Computed values

Formula; Symmetry; Case; Functional; Remark; Result; measured
Mg2Y3In; P-3m1, no. 164; (11-20) slab, thickness t = 10.6 Å; PBEsol; -; electron work function 3.71 eV; -
PdAgZn2; Fm-3m, no. 225; -; TM; -; theoretical VBM–CBM gap 0.00 eV; -
Sr6Y3CdAg5; Cmmm, no. 65; small pair separation; HSE12s; doubtful: it includes the strain energy of another functional's geometry; E(pair) − E(isolated defects) -0.011 eV; -
Ti3InS6; R-3; neutral In vacancy, 40-atom cell, from the pure elements; HSE06; doubtful: it includes the strain energy of another functional's geometry; energy of formation 0.20 eV; -
IrPTe; -; (100)-oriented slab, with a thickness of about 10 Å, orientation given in the ordered crystal's own axes; rMGGAC; -; electron work function 4.83 eV; -
gallium arsenide (GaAs); P42/mnm, no. 136; (100) slab, thickness t = 10.4 Å; HSE06; -; "mean nearest-neighbour distance 2.424 Å; slab thickness between the outermost nuclei 8.307 Å; separation of the closest pair of atoms 2.376 Å"; -
InGa2Sb3; Cc, no. 9; substitutional Ti impurity at the Ga site (site 1 of 2), on 1 of 12 sublattice sites; HSE06; -; "theoretical width of the largest electronic gap close to EF 0.767 eV; theoretical energy separation between the highest filled and lowest empty states 0.767 eV; net spin magnetization integrated over the cell 1 Bohr magnetons; largest local spin magnetic moment μ_spin 0.982 Bohr magnetons"; -
γ-indium monoselenide; R3m, no. 160; substitutional Fe impurity at the Se site (site 1 of 2), on 1 of 14 sublattice sites; TASK; -; "net spin magnetization integrated over the cell 4 Bohr magnetons; largest local spin magnetic moment μ_spin 3.448 Bohr magnetons"; -
Ba2GaSnAs; P21/m, no. 11; (100) slab, thickness t = 15.0 Å; SevenNet-0 (machine-learned potential); -; E_surf 0.22 J/m2; -
IrRhNi2Al4; P4/mmm, no. 123; substitutional Co impurity at the Ni site, on 1 of 8 sublattice sites; r²SCAN; -; substitution energy 0.33 eV; -
HfZrSn; P4/nmm, no. 129; (100) slab, thickness t = 6.1 Å; r²SCAN; -; electronic density of states near the Fermi level (within about 0.2 eV) 1.536 states/eV per atom; -
Cu15In4; P4/mmm; Pb substituting for In (site 1 of 2), 25% Pb; r²SCAN; -; electronic density of states near the Fermi level (within about 0.4 eV) 0.306 states/eV per atom; -
Fr2MgF4; I4/mmm, no. 139; (100) slab, thickness t = 4.2 Å; HSE06; -; "mean nearest-neighbour distance 2.237 Å; slab thickness between the outermost nuclei 3.411 Å; separation of the closest pair of atoms 1.925 Å"; -
hexagonal tungsten(VI) oxide; P6/mmm, no. 191; substitutional Mn impurity at the W site, Mn doping level: 16.7%; r²SCAN; -; "unit cell dimension a 7.343 Å; c-axis lattice parameter 3.782 Å; average bond length at the dopant site (6 nearest neighbors) 1.869 Å; ΔV/V (per-atom volumes) -1.770 %"; -
CaLa5; P4/mmm, no. 123; -; MACE-MPA-0 (machine-learned potential); -; "elastic tensor component C44 23.68 GPa; Poisson's ratio νH in the Hill approximation 0.217; longitudinal acoustic velocity (polycrystalline average) 2.969 km s⁻¹; transverse acoustic velocity vT in polycrystalline form 1.785 km s⁻¹; Debye temperature from elastic constants 175.3 K"; -
BaAl2S4; I422; -; r²SCAN; -; theoretical VBM–CBM gap 4.21 eV; BaAl2S4 (cubic, Pa-3): band gap 4.1 eV
TaRuCu2; I4/mmm; (100) surface, 9.1 Å film; HSE06; doubtful: it includes the strain energy of another functional's geometry; E_surf 2.56 J/m2; -
ordered ZnS0.6Se0.4; R3m, no. 160; substitutional P impurity at the S site (site 2 of 3), P doping level: 11.1%; PBEsol; -; theoretical energy separation between the highest filled and lowest empty states 0.000 eV; -
Zr4TaN4; I4/m, no. 87; neutral Zr monovacancy, 36-atom supercell, referenced to the pure elements; MACE-MPA-0 (machine-learned potential); -; energy of formation 3.00 eV; -
HfSn7B4N4; Cm, no. 8; -; PBEsol; -; "ρ 7.114 g/cm^3; mean nearest-neighbour distance 2.068 Å; unit cell dimension a 6.522 Å; lattice parameter b 6.220 Å; c-axis lattice parameter 12.88 Å; angle between the a and c axes of the conventional cell 97.65 deg"; -
CsScMnBr6; P312, no. 149; substitutional Cl impurity at the Br site, Cl doping level: 5.56%; PBEsol+DMFT; -; "largest lasting magnetic moment of any d shell in the paramagnetic regime 4.875 Bohr magnetons; maximum instantaneous local moment of a d shell 4.887 Bohr magnetons"; -
Be2Hf; P6/mmm, no. 191; (11-20) slab, thickness t = 7.5 Å; r2SCAN+SOC; -; theoretical VBM–CBM gap 0.00 eV; -
B1 thorium monocarbide; -; substitutional O impurity at the C site, on 1 of 16 sublattice sites; HSE06; -; electronic density of states near the Fermi level (within about 0.4 eV) 0.244 states/eV per atom; -
Cr2Ru; Fd-3m, no. 227; neutral Ru monovacancy, 24 atoms per supercell; PBEsol; -; electronic density of states near the Fermi level (within about 0.4 eV) 0.905 states/eV per atom; -
CoRuPt2Ni6Al6; Imm2; -; SOGGA; -; cell volume per atom 12.1 Å^3/atom; -
Ni3In4; C2/m; (110) surface, 7.8 Å film; HSE06; doubtful; electronic density of states near the Fermi level (within about 0.2 eV) 0.460 states/eV per atom; -
Tl4ZrSe4; C2/m; sheet, 2 layers; LDA; -; VBM depth below vacuum 4.66 eV; -
CsAgSe4; P212121, no. 19; neutral Ag monovacancy, 24-atom supercell, referenced to the pure elements; PBEsol+D3(BJ); doubtful: it includes the strain energy of another functional's geometry; energy of formation 0.98 eV; -
Ta3NbV2N3; P1; -; rev-vdW-DF2; -; "electronic density of states near the Fermi level (within about 0.4 eV) 0.511 states/eV per atom; TaNbN–TaVN mixing energy (Cm endmembers as reference) 14.49 meV/atom"; -
ordered MoVS2.5Te1.5; P3m1, no. 156; neutral vanadium-on-Mo antisite defect (next to 6 Te), 36-atom supercell, referenced to the pure elements; rVV10; -; energy of formation 0.06 eV; -
Ca2Y3S6; C2/m, no. 12; neutral Ca-on-Y antisite defect (site 1 of 2), 33-atom supercell, referenced to the pure elements; PBEsol; -; energy of formation 0.12 eV; -
Cu8GaSiGe; Imm2, no. 44; -; MACE-MPA-0 (machine-learned potential); -; Debye temperature from elastic constants 283.9 K; -